DFT results

- CsRbAu$_{2}$I$_{6}$ [No. 119]: r2SCAN+rVV10 volume per atom 40.1 Å^3/atom
- LuAuO [P4/nmm]: optB86b-vdW calculated bandgap 0.00 eV
- Cu$_{2}$ZnTcO$_{6}$ [No. 2]: DFT (r2SCAN) volume per atom 10.8 Å^3/atom
- CrTcSbO$_{6}$ [No. 102]: r2SCAN+U net magnetic moment μ 0.00 μ_B/atom
- MgAuAl [No. 62]: DFT (r2SCAN) mass density 7.64 g cm⁻³, decomposition energy (negative if stable) -28 meV/atom, E$_{coh}$ 3.43 eV atom⁻¹, DOS(E$_{F}$) 0.32 per eV per atom
- Zr5FePt3 [P63/mcm]: DFT (r2SCAN) formation energy from the elements -0.72 eV atom⁻¹
- TaSbI$_{2}$F$_{6}$ [No. 2], treated as non-magnetic: r2SCAN+rVV10 mass density 4.86 g cm⁻³, E$_{coh}$ 4.41 eV atom⁻¹
- CeN [No. 225]: DFT (PBEsol) calculated bandgap 0.00 eV; vs experiment: band gap = 0 eV (a metal, no gap)